Computed values

When CsYSn4S10 in P-1, no. 2 is calculated with r2SCAN+rVV10, the depth of the highest occupied state below the vacuum level in an isolated layer is 7.28 eV, the vacuum-level shift from one side of a freestanding layer to the other is 0.00 eV, the calculated band gap shift of the free-standing single layer relative to the bulk is 0.07 eV, the 2D magnetization M2D of a freestanding layer is 0 μB per nm² and the E_exf per unit area is 16.0 meV/Å^2.